{"compound": "gas-phase dissociation NHiPr⁻ → iPr⁻ + NH", "system": "parent molecule: isopropylaminyl radical", "method": "ωB97M-V//ωB97X-D3(BJ)", "remark": "not checked against measurements", "fragmentation energy at 0 K [eV]": 4.30}
{"compound": "gas-phase dissociation SiF3(acac)⁺ (rearranged) → SiF3 + acac⁺ (rearranged)", "system": "acac: acetylacetonato", "method": "ωB97M-V//ωB97X-D3(BJ)", "remark": "not checked against measurements", "fragmentation energy at 0 K [eV]": 3.73}
{"compound": "the gas-phase dissociation GaH2Br⁺ → GaH2⁺ + Br", "method": "ωB97M-V//ωB97X-D3(BJ)", "remark": "not checked against measurements", "fragmentation energy at 0 K [eV]": 0.77}
{"compound": "gas-phase dissociation Si2Cl6⁺ → SiCl3⁺ + SiCl3", "method": "ωB97M-V//ωB97X-D3(BJ)", "remark": "not checked against measurements", "fragmentation energy at 0 K [eV]": 1.29}
{"compound": "gas-phase dissociation MoCp2Me2⁺ → MoCp2Me + CH3⁺", "method": "ωB97M-V//ωB97X-D3(BJ)", "remark": "not checked against measurements", "fragmentation energy at 0 K [eV]": 5.71}
{"compound": "gas-phase dissociation NiMe⁺ → Ni⁺ + CH3", "method": "ωB97M-V//ωB97X-D3(BJ)", "remark": "not checked against measurements; the double hybrid and the other functionals disagree", "fragmentation energy at 0 K [eV]": 2.04}
{"compound": "gas-phase dissociation C6H5F⁺ → Ph⁺ + F", "system": "parent molecule: fluorobenzene", "method": "ωB97M-V//ωB97X-D3(BJ)", "remark": "not checked against measurements", "fragmentation energy at 0 K [eV]": 4.58}
{"compound": "gas-phase dissociation NiF(acac)⁻ → Ni(acac)⁻ + F", "system": "acac: acetylacetonato", "method": "ωB97M-V//ωB97X-D3(BJ)", "remark": "not checked against measurements", "fragmentation energy at 0 K [eV]": 5.80}
{"compound": "reaction SiFClBr2⁺(g) → SiClBr2(g) + F⁺(g)", "method": "ωB97M-V//ωB97X-D3(BJ)", "remark": "not checked against measurements", "fragmentation energy at 0 K [eV]": 13.26}
{"compound": "reaction HfCl2(OH)⁺(g) → HfCl2⁺(g) + OH(g)", "method": "ωB97M-V//ωB97X-D3(BJ)", "remark": "not checked against measurements", "fragmentation energy at 0 K [eV]": 5.87}
{"compound": "reaction TaHF3⁺(g) → TaHF2(g) + F⁺(g)", "method": "ωB97M-V//ωB97X-D3(BJ)", "remark": "not checked against measurements; a ground state's spin is unsure", "fragmentation energy at 0 K [eV]": 15.78}
{"compound": "gas-phase dissociation Mo(NtBu)Br2⁻ → Mo(NtBu)Br + Br⁻", "method": "ωB97M-V//ωB97X-D3(BJ)", "remark": "not checked against measurements; a ground state's spin is unsure", "fragmentation energy at 0 K [eV]": 2.04}
{"compound": "gas-phase Cl-loss channel [AlHFCl]⁺ → [AlHF]⁺ + Cl", "method": "ωB97M-V//ωB97X-D3(BJ)", "remark": "not checked against measurements", "fragmentation energy at 0 K [eV]": 1.32}
{"compound": "breakup of the free InCl2(NC4H8)⁻ ion into separated InCl2 and NC4H8⁻ fragments", "system": "ligand: pyrrolidino", "method": "ωB97M-V//ωB97X-D3(BJ)", "remark": "not checked against measurements", "fragmentation energy at 0 K [eV]": 3.65}
{"compound": "the gas-phase dissociation IrCp(NH3)⁻ (rearranged) → IrCp⁻ + NH3", "method": "ωB97M-V//ωB97X-D3(BJ)", "remark": "not checked against measurements", "fragmentation energy at 0 K [eV]": 0.65}
{"compound": "gas-phase dissociation SnMe3(dmae)⁻ → SnMe2(dmae) + CH3⁻", "system": "dmae: 2-dimethylaminoethoxo", "method": "ωB97M-V//ωB97X-D3(BJ)", "remark": "not checked against measurements; the ion is at best metastable; a dipole-bound anion wouldn't show in this basis", "fragmentation energy at 0 K [eV]": 2.32}
{"compound": "the gas-phase dissociation dmap⁺ (rearranged) → (CH3)2NCH2C(O)CH3 + H⁺", "system": "parent molecule: 1-dimethylamino-2-propoxyl radical", "method": "ωB97M-V//ωB97X-D3(BJ)", "remark": "not checked against measurements", "fragmentation energy at 0 K [eV]": 9.29}
{"compound": "the gas-phase dissociation RuF(CO)2⁻ → RuF(CO)⁻ + CO", "method": "ωB97M-V//ωB97X-D3(BJ)", "remark": "not checked against measurements; unsure, as CCSD(T) disagrees", "fragmentation energy at 0 K [eV]": 2.25}
{"compound": "gas-phase dissociation GaMe2(OSiMe3)⁻ → GaMe(OSiMe3)⁻ + CH3", "method": "ωB97M-V//ωB97X-D3(BJ)", "remark": "not checked against measurements", "fragmentation energy at 0 K [eV]": 1.72}
{"compound": "the gas-phase dissociation Mg(OEt)⁺ → Mg + OEt⁺ (rearranged)", "method": "ωB97M-V//ωB97X-D3(BJ)", "remark": "not checked against measurements; unsure, as CCSD(T) disagrees", "fragmentation energy at 0 K [eV]": 1.29}
{"compound": "gas-phase dissociation TeH(vinyl)⁻ → Te(vinyl) + H⁻", "method": "ωB97M-V//ωB97X-D3(BJ)", "remark": "not checked against measurements; the ion is at best metastable", "fragmentation energy at 0 K [eV]": 1.55}
{"compound": "the gas-phase dissociation CoBr(CO)⁺ → CoBr⁺ + CO", "method": "ωB97M-V//ωB97X-D3(BJ)", "remark": "not checked against measurements", "fragmentation energy at 0 K [eV]": 1.49}
{"compound": "OH neutral loss (SiF3(OH)⁻ → SiF3⁻, gas phase)", "method": "ωB97M-V//ωB97X-D3(BJ)", "remark": "not checked against measurements; the ion is at best metastable", "fragmentation energy at 0 K [eV]": 2.76}
{"compound": "the gas-phase dissociation BiI2⁺ → BiI⁺ + I", "method": "ωB97M-V//ωB97X-D3(BJ)", "remark": "not checked against measurements", "fragmentation energy at 0 K [eV]": 1.62}